Relaxed structures from a DFT study of these cases:
- a Ge vacancy with added 3 H near the interface of pseudomorphic Si0.5Ge0.5 on Si(001)
- a Ge vacancy near the interface of pseudomorphic Si0.5Ge0.5 on Si(001)

They can include metastable forms and reference structures, such as a clean host or a free molecule. Learned potentials proposed many of the starting structures, and made any amorphous part.

A periodic cell (Ge59H3Si180, charge -1), relaxed in r2SCAN:
242
Lattice="12.174 0 0 0 12.174 0 0 0 33.1968" pbc="T T T"
Ge 7.907 0.593 0.699
Si 11.588 1.816 0.684
Si 3.043 3.021 0.737
Si 6.672 4.261 0.679
Ge 10.343 5.468 0.678
Ge 1.831 6.667 0.724
Si 5.463 7.96 0.695
Ge 9.117 9.158 0.709
Ge 0.624 10.31 0.707
Si 4.265 11.569 0.732
Ge 0.023 0.019 2.119
Si 3.652 1.206 2.115
Ge 7.25 2.45 2.116
Ge 10.994 3.625 2.109
Si 2.412 4.814 2.119
Ge 6.072 6.105 2.058
Ge 9.782 7.313 2.138
Si 1.224 8.495 2.128
Si 4.89 9.759 2.101
Si 8.482 10.958 2.129
Si 1.862 0.616 3.517
Si 5.444 1.788 3.52
Ge 9.125 3.038 3.53
Si 0.624 4.255 3.527
Ge 4.228 5.472 3.504
Ge 7.895 6.723 3.531
Si 11.633 7.878 3.523
Ge 3.051 9.149 3.51
Si 6.683 10.358 3.509
Ge 10.316 11.555 3.513
Ge 1.22 2.425 4.949
Ge 4.862 3.614 4.945
Si 0.02 6.063 4.893
Si 3.638 7.304 4.899
Si 7.282 8.559 4.895
Ge 10.991 9.7 4.91
Si 2.467 11.006 4.903
Si 6.083 12.166 4.897
Ge 9.724 1.209 4.997
Ge 8.496 4.87 4.969
Si 7.847 0.611 6.328
Ge 1.842 6.655 6.315
Ge 5.462 7.907 6.281
Ge 9.115 9.09 6.319
Ge 0.645 10.43 6.328
Si 4.271 11.595 6.273
Si 11.573 1.814 6.382
Si 3.038 3.05 6.365
Si 6.685 4.213 6.355
Ge 10.393 5.473 6.352
Ge 3.656 1.205 7.739
Si 7.269 2.409 7.719
Si 10.987 3.624 7.735
Si 2.452 4.839 7.749
Ge 6.065 6.054 7.734
Ge 1.209 8.535 7.72
Ge 4.852 9.777 7.701
Ge 8.556 10.987 7.724
Si 0.006 0.036 7.792
Si 9.717 7.281 7.751
Si 5.484 1.859 9.137
Ge 9.134 2.985 9.09
Si 4.24 5.436 9.144
Si 7.9 6.698 9.096
Ge 6.702 10.37 9.146
Si 1.82 0.634 9.16
Ge 0.634 4.208 9.167
Ge 11.535 7.923 9.156
Ge 3.032 9.155 9.177
Si 10.371 11.567 9.151
Si 4.826 3.631 10.531
Ge 8.496 4.877 10.469
Si 0.043 6.092 10.512
Si 10.92 9.76 10.547
Si 2.392 11.002 10.53
Ge 6.115 0.064 10.573
Ge 9.827 1.202 10.598
Si 1.195 2.369 10.607
Ge 3.658 7.259 10.572
Ge 7.318 8.495 10.557
Ge 10.355 5.532 11.848
Si 3.028 3.027 11.928
Ge 6.671 4.216 11.936
Ge 0.577 10.387 11.945
Ge 4.212 11.603 11.939
Si 7.962 0.62 11.979
Si 1.815 6.629 11.952
Si 5.492 7.881 11.956
Si 9.134 9.17 11.957
Ge 11.534 2.066 12.123
H 10.764 4.198 12.495
Si 12.12 0.059 13.306
Si 3.623 1.252 13.343
Si 2.461 4.841 13.338
Ge 1.22 8.484 13.315
Ge 4.884 9.725 13.326
Si 8.563 10.981 13.342
Si 7.302 2.401 13.357
Ge 6.072 6.074 13.395
Ge 9.707 7.314 13.356
H 10.143 3.395 14.022
H 11.756 3.903 14.021
Ge 1.79 0.604 14.708
Si 10.374 11.563 14.723
Ge 5.457 1.819 14.757
Si 8.984 3.027 14.848
Si 0.741 4.306 14.827
Si 4.229 5.452 14.773
Si 7.915 6.657 14.779
Ge 11.555 7.941 14.789
Ge 3.06 9.072 14.776
Ge 6.735 10.376 14.75
Ge 9.713 1.19 16.162
Ge 1.24 2.445 16.196
Si 4.862 3.665 16.164
Si 8.487 4.87 16.19
Ge 0.026 6.087 16.21
Si 3.657 7.247 16.181
Ge 7.317 8.492 16.174
Si 10.944 9.789 16.16
Ge 2.435 10.953 16.174
Si 6.08 12.172 16.18
Si 6.67 4.272 17.549
Si 7.883 0.583 17.564
Si 11.551 1.831 17.56
Si 3.086 3.043 17.573
Si 10.323 5.453 17.552
Si 1.857 6.709 17.591
Si 5.457 7.889 17.553
Si 9.158 9.139 17.551
Si 0.581 10.351 17.552
Si 4.281 11.563 17.557
Si 12.166 0.005 18.914
Si 3.671 1.211 18.924
Si 7.294 2.434 18.903
Si 10.942 3.645 18.923
Si 2.447 4.864 18.93
Si 6.076 6.083 18.928
Si 9.747 7.299 18.904
Si 1.216 8.536 18.922
Si 4.866 9.727 18.91
Si 8.512 10.942 18.922
Si 1.827 0.609 20.27
Si 5.486 1.824 20.287
Si 9.117 3.037 20.277
Si 0.606 4.256 20.273
Si 4.26 5.476 20.297
Si 7.915 6.695 20.27
Si 11.567 7.903 20.276
Si 3.041 9.14 20.281
Si 6.691 10.329 20.28
Si 10.341 11.564 20.276
Si 9.731 1.213 21.639
Si 1.215 2.431 21.634
Si 4.872 3.647 21.649
Si 8.518 4.868 21.634
Si 0.001 6.081 21.639
Si 3.647 7.309 21.642
Si 7.303 8.511 21.643
Si 10.953 9.734 21.632
Si 2.434 10.962 21.641
Si 6.09 12.164 21.638
Si 7.912 0.599 23.002
Si 11.562 1.823 22.995
Si 3.039 3.04 22.999
Si 6.698 4.259 23.004
Si 10.346 5.473 22.996
Si 1.823 6.694 23.002
Si 5.476 7.908 23.002
Si 9.131 9.125 22.999
Si 0.604 10.346 22.995
Si 4.261 11.566 22.999
Si 3.651 1.216 24.36
Si 7.306 2.429 24.36
Si 10.955 3.648 24.358
Si 2.433 4.867 24.36
Si 6.085 6.083 24.364
Si 9.739 7.298 24.359
Si 1.212 8.521 24.359
Si 4.868 9.737 24.358
Si 8.521 10.949 24.362
Si 12.169 12.171 24.358
Si 1.823 0.608 25.717
Si 5.478 1.823 25.719
Si 9.131 3.037 25.721
Si 0.606 4.261 25.72
Si 4.259 5.472 25.721
Si 7.914 6.69 25.722
Si 11.562 7.911 25.722
Si 3.041 9.128 25.716
Si 6.693 10.342 25.72
Si 10.346 11.561 25.723
Si 9.739 1.213 27.085
Si 1.217 2.435 27.079
Si 4.87 3.647 27.082
Si 8.521 4.862 27.083
Si 12.172 6.086 27.084
Si 3.647 7.3 27.076
Si 7.302 8.516 27.081
Si 10.953 9.737 27.085
Si 2.433 10.955 27.075
Si 6.085 12.17 27.078
Si 7.908 0.604 28.441
Si 11.569 1.824 28.442
Si 3.044 3.042 28.44
Si 6.696 4.252 28.445
Si 10.346 5.473 28.444
Si 1.825 6.696 28.443
Si 5.474 7.903 28.435
Si 9.125 9.128 28.445
Si 0.611 10.349 28.437
Si 4.258 11.562 28.436
Si 0.011 0 29.802
Si 3.649 1.213 29.799
Si 7.299 2.424 29.809
Si 10.959 3.647 29.805
Si 2.439 4.87 29.802
Si 6.08 6.078 29.8
Si 9.729 7.299 29.802
Si 1.218 8.527 29.8
Si 4.867 9.73 29.789
Si 8.517 10.957 29.805
Si 11.561 7.914 31.15
Si 1.836 0.602 31.174
Si 5.465 1.823 31.169
Si 9.131 3.033 31.161
Si 0.619 4.251 31.16
Si 4.26 5.476 31.173
Si 7.898 6.691 31.162
Si 3.048 9.129 31.16
Si 6.683 10.344 31.155
Si 10.354 11.569 31.152
Si 9.766 1.217 32.523
Si 1.235 2.431 32.536
Si 4.846 3.643 32.541
Si 8.486 4.851 32.51
Si 0.005 6.087 32.492
Si 3.667 7.314 32.526
Si 7.278 8.519 32.517
Si 10.955 9.742 32.501
Si 2.471 10.954 32.532
Si 6.056 12.16 32.519

A periodic cell (Ge59H3Si180, net moment 1 μB), relaxed in r2SCAN:
242
Lattice="12.174 0 0 0 12.174 0 0 0 33.1968" pbc="T T T"
Ge 7.91 0.597 0.699
Si 11.591 1.82 0.685
Si 3.046 3.026 0.739
Si 6.676 4.268 0.681
Ge 10.346 5.473 0.677
Ge 1.835 6.673 0.725
Si 5.467 7.966 0.697
Ge 9.119 9.163 0.709
Ge 0.628 10.313 0.709
Si 4.269 11.574 0.734
Ge 0.028 0.024 2.118
Si 3.658 1.212 2.117
Ge 7.255 2.455 2.115
Ge 11 3.631 2.107
Si 2.418 4.82 2.12
Ge 6.079 6.112 2.06
Ge 9.788 7.318 2.136
Si 1.231 8.5 2.13
Si 4.896 9.765 2.102
Si 8.486 10.963 2.13
Si 1.868 0.62 3.515
Si 5.451 1.795 3.522
Ge 9.131 3.045 3.526
Si 0.63 4.262 3.525
Ge 4.235 5.48 3.504
Ge 7.903 6.732 3.531
Si 11.639 7.882 3.521
Ge 3.06 9.152 3.511
Si 6.689 10.365 3.511
Ge 10.322 11.56 3.511
Si 6.094 0.001 4.898
Ge 1.231 2.432 4.944
Ge 4.87 3.624 4.945
Si 0.029 6.07 4.891
Si 3.653 7.31 4.902
Si 7.29 8.567 4.897
Ge 10.997 9.704 4.905
Si 2.475 11.011 4.901
Ge 9.731 1.215 4.992
Ge 8.502 4.876 4.966
Si 7.858 0.621 6.329
Ge 10.398 5.483 6.346
Ge 1.851 6.665 6.311
Ge 5.478 7.909 6.289
Ge 9.125 9.097 6.32
Ge 0.652 10.428 6.322
Si 4.281 11.596 6.268
Si 11.582 1.82 6.372
Si 3.045 3.059 6.362
Si 6.693 4.224 6.355
Ge 3.683 1.214 7.726
Si 7.275 2.42 7.719
Si 11 3.632 7.72
Si 2.472 4.854 7.745
Ge 6.087 6.059 7.748
Ge 1.218 8.54 7.721
Ge 4.861 9.783 7.699
Ge 8.558 10.993 7.723
Si 0.016 0.041 7.777
Si 9.724 7.287 7.751
Si 1.852 0.606 9.126
Si 5.496 1.869 9.144
Ge 9.142 3.027 9.078
Si 4.255 5.445 9.149
Si 7.923 6.703 9.116
Ge 6.708 10.377 9.148
Si 10.388 11.558 9.139
Ge 0.637 4.24 9.15
Ge 11.539 7.927 9.152
Ge 3.044 9.153 9.174
Ge 9.751 1.195 10.548
Si 1.312 2.397 10.523
Si 4.851 3.645 10.536
Ge 8.519 4.882 10.508
Si 0.054 6.108 10.522
Si 10.921 9.759 10.548
Si 2.414 10.998 10.531
Ge 6.121 0.071 10.576
Ge 3.669 7.265 10.576
Ge 7.317 8.505 10.56
Ge 11.684 1.727 11.902
Si 3.065 3.041 11.947
Ge 10.368 5.605 11.879
Ge 0.598 10.348 11.931
Ge 4.226 11.607 11.947
Si 7.95 0.637 12.009
Ge 6.681 4.234 11.956
Si 1.826 6.636 11.953
Si 5.496 7.889 11.963
Si 9.12 9.209 11.953
H 11.426 2.934 12.797
H 10.805 4.497 12.823
Si 2.407 4.832 13.341
Ge 1.219 8.472 13.333
Ge 4.887 9.728 13.335
Si 3.659 1.259 13.351
Si 7.358 2.442 13.377
Ge 6.049 6.082 13.408
Ge 9.677 7.376 13.361
Si 8.557 10.997 13.355
Si 0.002 12.127 13.386
H 10.312 3.454 14.231
Ge 1.836 0.613 14.74
Ge 5.496 1.838 14.77
Si 0.633 4.269 14.761
Si 4.191 5.445 14.778
Si 7.899 6.664 14.787
Ge 11.537 7.95 14.796
Ge 3.059 9.076 14.785
Ge 6.731 10.382 14.765
Si 10.356 11.563 14.756
Si 9.047 3.048 14.892
Si 6.077 0.003 16.193
Ge 9.703 1.186 16.2
Ge 1.194 2.46 16.176
Si 4.845 3.669 16.169
Si 8.472 4.882 16.208
Ge 12.158 6.057 16.173
Si 3.638 7.243 16.185
Ge 7.306 8.494 16.187
Si 10.938 9.786 16.184
Ge 2.438 10.946 16.198
Si 7.869 0.58 17.588
Si 11.544 1.825 17.581
Si 3.059 3.047 17.564
Si 6.651 4.276 17.557
Si 10.307 5.459 17.565
Si 1.827 6.693 17.572
Si 5.441 7.888 17.559
Si 9.146 9.139 17.567
Si 0.574 10.354 17.568
Si 4.28 11.567 17.573
Si 12.163 0.003 18.933
Si 3.653 1.218 18.925
Si 7.281 2.439 18.913
Si 10.932 3.648 18.932
Si 2.428 4.864 18.926
Si 6.064 6.086 18.936
Si 9.739 7.302 18.919
Si 1.202 8.524 18.919
Si 4.859 9.726 18.919
Si 8.503 10.941 18.94
Si 1.821 0.609 20.283
Si 5.47 1.828 20.29
Si 9.107 3.039 20.285
Si 0.596 4.257 20.28
Si 4.245 5.477 20.297
Si 7.905 6.697 20.278
Si 11.559 7.905 20.286
Si 3.028 9.134 20.281
Si 6.681 10.327 20.293
Si 10.334 11.565 20.289
Si 9.723 1.216 21.647
Si 1.207 2.434 21.643
Si 8.51 4.87 21.642
Si 12.168 6.082 21.647
Si 3.637 7.308 21.646
Si 10.947 9.735 21.643
Si 2.426 10.958 21.645
Si 6.078 12.168 21.642
Si 4.86 3.651 21.653
Si 7.295 8.511 21.654
Si 7.902 0.602 23.007
Si 11.554 1.825 23.002
Si 3.032 3.042 23.006
Si 6.688 4.261 23.008
Si 10.339 5.475 23.003
Si 1.816 6.696 23.008
Si 5.467 7.908 23.008
Si 9.124 9.126 23.007
Si 0.599 10.348 23.003
Si 4.253 11.564 23.004
Si 12.164 0 24.364
Si 3.644 1.217 24.364
Si 7.298 2.432 24.364
Si 10.95 3.651 24.365
Si 2.428 4.869 24.367
Si 6.078 6.084 24.37
Si 9.734 7.3 24.366
Si 1.207 8.523 24.366
Si 4.863 9.738 24.363
Si 8.515 10.952 24.367
Si 1.818 0.611 25.722
Si 5.472 1.825 25.723
Si 9.125 3.039 25.725
Si 0.601 4.263 25.725
Si 4.254 5.474 25.727
Si 7.908 6.692 25.727
Si 11.558 7.913 25.728
Si 3.037 9.13 25.721
Si 6.689 10.343 25.725
Si 10.34 11.564 25.727
Si 9.736 1.216 27.089
Si 1.214 2.438 27.084
Si 4.867 3.648 27.086
Si 8.518 4.864 27.087
Si 12.169 6.089 27.089
Si 3.645 7.303 27.081
Si 7.3 8.518 27.085
Si 10.95 9.74 27.089
Si 2.43 10.959 27.079
Si 6.082 12.172 27.081
Si 7.905 0.607 28.444
Si 11.566 1.827 28.445
Si 3.042 3.045 28.445
Si 6.693 4.254 28.448
Si 10.344 5.476 28.447
Si 1.823 6.699 28.447
Si 5.472 7.906 28.439
Si 9.123 9.131 28.448
Si 0.608 10.352 28.441
Si 4.256 11.565 28.44
Si 0.011 0.004 29.805
Si 3.649 1.217 29.803
Si 7.298 2.427 29.811
Si 10.959 3.651 29.808
Si 2.439 4.874 29.805
Si 6.079 6.082 29.803
Si 9.729 7.302 29.805
Si 1.218 8.531 29.803
Si 4.867 9.734 29.792
Si 8.517 10.961 29.808
Si 1.836 0.606 31.176
Si 5.465 1.827 31.172
Si 9.131 3.036 31.163
Si 0.62 4.255 31.163
Si 4.26 5.48 31.176
Si 7.899 6.695 31.164
Si 11.561 7.918 31.152
Si 3.049 9.134 31.163
Si 6.684 10.349 31.157
Si 10.355 11.573 31.155
Si 9.768 1.222 32.525
Si 1.238 2.436 32.539
Si 4.849 3.649 32.544
Si 8.488 4.855 32.511
Si 0.008 6.091 32.494
Si 3.67 7.319 32.528
Si 7.28 8.524 32.518
Si 10.958 9.746 32.504
Si 2.474 10.959 32.535
Si 6.058 12.165 32.52

A periodic cell (Ge59H3Si180, charge +1), relaxed in r2SCAN:
242
Lattice="12.174 0 0 0 12.174 0 0 0 33.1968" pbc="T T T"
Ge 7.907 0.605 0.695
Si 11.587 1.829 0.682
Si 3.041 3.034 0.735
Si 6.672 4.277 0.68
Ge 10.341 5.482 0.675
Ge 1.828 6.682 0.721
Si 5.462 7.974 0.692
Ge 9.113 9.172 0.706
Ge 0.622 10.322 0.703
Si 4.264 11.582 0.729
Ge 0.022 0.032 2.113
Si 3.65 1.22 2.11
Ge 7.249 2.462 2.109
Ge 10.993 3.641 2.104
Si 2.409 4.83 2.113
Ge 6.072 6.123 2.057
Ge 9.78 7.33 2.133
Si 1.221 8.51 2.125
Si 4.888 9.773 2.096
Si 8.476 10.972 2.127
Si 1.861 0.63 3.51
Si 5.443 1.803 3.511
Ge 9.123 3.057 3.52
Si 0.622 4.272 3.521
Ge 4.225 5.491 3.495
Ge 7.896 6.746 3.529
Si 11.63 7.894 3.518
Ge 3.05 9.165 3.503
Si 6.677 10.374 3.506
Ge 10.314 11.572 3.503
Si 6.072 0.008 4.893
Ge 1.221 2.441 4.938
Ge 4.861 3.633 4.928
Si 0.019 6.082 4.887
Si 3.64 7.324 4.89
Si 7.278 8.582 4.897
Ge 10.986 9.72 4.902
Si 2.466 11.023 4.899
Ge 9.719 1.225 4.985
Ge 8.49 4.887 4.961
Si 7.841 0.627 6.313
Si 3.04 3.069 6.347
Si 6.675 4.236 6.341
Ge 10.387 5.497 6.34
Ge 1.843 6.679 6.302
Ge 5.46 7.924 6.277
Ge 9.121 9.108 6.317
Ge 0.643 10.441 6.319
Si 4.264 11.606 6.274
Si 11.57 1.832 6.363
Ge 3.657 1.235 7.734
Si 7.245 2.421 7.695
Si 10.986 3.642 7.713
Si 2.474 4.867 7.726
Ge 6.065 6.071 7.73
Ge 1.211 8.554 7.717
Ge 4.849 9.793 7.7
Ge 8.536 11.008 7.72
Si 0 0.06 7.78
Si 9.714 7.301 7.751
Ge 9.108 3.033 9.04
Si 1.819 0.631 9.143
Si 5.482 1.872 9.14
Ge 0.636 4.269 9.119
Si 4.245 5.457 9.143
Si 7.897 6.715 9.09
Ge 11.535 7.946 9.148
Ge 6.698 10.373 9.15
Si 10.377 11.558 9.132
Ge 3.032 9.17 9.175
Ge 9.686 1.214 10.544
Si 4.839 3.652 10.527
Ge 8.477 4.886 10.466
Si 0.059 6.123 10.511
Si 2.402 11.027 10.536
Ge 6.098 0.065 10.568
Si 1.285 2.466 10.555
Ge 3.663 7.28 10.575
Ge 7.313 8.497 10.561
Si 10.902 9.772 10.561
Ge 10.382 5.464 11.804
Ge 11.63 1.727 11.853
Ge 6.672 4.215 11.95
Ge 0.568 10.425 11.923
Si 7.92 0.588 12.017
Si 3.065 3.071 11.961
Si 1.819 6.673 11.954
Si 5.495 7.886 11.966
Si 9.14 9.116 11.965
Ge 4.214 11.612 11.956
H 10.81 4.089 12.387
Ge 1.212 8.525 13.344
Ge 4.886 9.729 13.337
Si 12.132 0.043 13.449
Si 3.631 1.266 13.355
Si 7.293 2.397 13.376
Si 2.473 4.888 13.358
Ge 6.077 6.078 13.404
Ge 9.73 7.241 13.368
Si 8.561 10.935 13.354
H 10.152 3.348 14.006
H 11.835 3.774 13.952
Ge 1.837 0.623 14.768
Ge 5.457 1.819 14.783
Si 8.995 3.001 14.848
Si 0.757 4.266 14.809
Si 4.245 5.46 14.794
Si 7.921 6.636 14.79
Ge 11.554 7.924 14.798
Ge 3.068 9.078 14.793
Ge 6.732 10.366 14.772
Si 10.329 11.544 14.773
Ge 9.704 1.187 16.201
Ge 1.251 2.455 16.242
Si 4.863 3.667 16.183
Si 8.495 4.85 16.195
Ge 0.017 6.051 16.196
Si 3.657 7.247 16.197
Ge 7.323 8.478 16.185
Si 10.941 9.764 16.186
Ge 2.443 10.941 16.208
Si 6.081 12.167 16.198
Si 7.874 0.577 17.593
Si 11.553 1.824 17.583
Si 3.101 3.044 17.605
Si 6.678 4.26 17.56
Si 10.323 5.44 17.559
Si 1.851 6.684 17.586
Si 5.461 7.883 17.565
Si 9.152 9.128 17.573
Si 0.579 10.34 17.569
Si 4.29 11.56 17.582
Si 3.676 1.206 18.948
Si 7.291 2.431 18.926
Si 10.943 3.641 18.941
Si 6.081 6.075 18.937
Si 9.749 7.288 18.916
Si 1.213 8.515 18.924
Si 4.872 9.719 18.926
Si 8.51 10.935 18.942
Si 12.167 12.169 18.931
Si 2.449 4.862 18.95
Si 1.828 0.602 20.285
Si 5.487 1.82 20.31
Si 9.117 3.033 20.293
Si 0.607 4.252 20.289
Si 4.266 5.473 20.31
Si 7.917 6.689 20.281
Si 11.568 7.895 20.286
Si 3.04 9.127 20.285
Si 6.691 10.324 20.299
Si 10.341 11.559 20.291
Si 1.215 2.426 21.647
Si 8.519 4.865 21.648
Si 10.954 9.728 21.642
Si 2.434 10.952 21.647
Si 9.732 1.209 21.653
Si 4.871 3.646 21.665
Si 0.002 6.077 21.652
Si 3.65 7.305 21.654
Si 7.306 8.505 21.655
Si 6.091 12.16 21.655
Si 7.913 0.598 23.015
Si 11.562 1.821 23.006
Si 3.038 3.039 23.011
Si 6.698 4.259 23.016
Si 10.347 5.472 23.008
Si 1.825 6.692 23.011
Si 5.477 7.907 23.013
Si 9.132 9.122 23.009
Si 0.605 10.342 23.004
Si 4.259 11.561 23.008
Si 3.65 1.214 24.367
Si 7.306 2.429 24.37
Si 10.956 3.648 24.368
Si 2.433 4.866 24.369
Si 6.085 6.083 24.374
Si 9.74 7.298 24.37
Si 1.214 8.52 24.367
Si 4.869 9.736 24.368
Si 8.523 10.948 24.372
Si 12.17 12.169 24.366
Si 1.823 0.609 25.724
Si 5.477 1.824 25.725
Si 9.131 3.039 25.729
Si 0.606 4.263 25.728
Si 4.258 5.474 25.729
Si 7.914 6.693 25.73
Si 11.563 7.913 25.73
Si 3.041 9.13 25.724
Si 6.694 10.344 25.728
Si 10.347 11.563 25.73
Si 9.739 1.216 27.091
Si 1.217 2.438 27.084
Si 4.87 3.648 27.087
Si 8.521 4.865 27.089
Si 12.172 6.089 27.09
Si 3.647 7.303 27.082
Si 7.302 8.519 27.087
Si 10.954 9.739 27.091
Si 2.434 10.958 27.081
Si 6.085 12.173 27.083
Si 7.907 0.61 28.445
Si 11.568 1.829 28.446
Si 3.043 3.047 28.445
Si 6.695 4.257 28.448
Si 10.345 5.479 28.448
Si 1.824 6.702 28.447
Si 5.473 7.909 28.439
Si 9.124 9.134 28.449
Si 0.611 10.354 28.442
Si 4.258 11.568 28.441
Si 0.011 0.006 29.804
Si 3.649 1.221 29.803
Si 7.298 2.431 29.811
Si 10.959 3.654 29.808
Si 2.438 4.876 29.804
Si 6.078 6.085 29.802
Si 9.729 7.305 29.805
Si 1.217 8.534 29.803
Si 4.866 9.737 29.792
Si 8.517 10.964 29.807
Si 1.835 0.612 31.175
Si 5.464 1.834 31.172
Si 9.13 3.043 31.163
Si 0.618 4.261 31.162
Si 4.258 5.485 31.174
Si 7.897 6.701 31.163
Si 11.559 7.924 31.15
Si 3.047 9.139 31.161
Si 6.682 10.354 31.156
Si 10.354 11.579 31.153
Si 9.766 1.228 32.523
Si 1.234 2.442 32.536
Si 4.845 3.656 32.542
Si 8.485 4.862 32.509
Si 0.003 6.098 32.491
Si 3.666 7.324 32.525
Si 7.276 8.53 32.516
Si 10.952 9.753 32.5
Si 2.47 10.964 32.531
Si 6.055 12.171 32.517
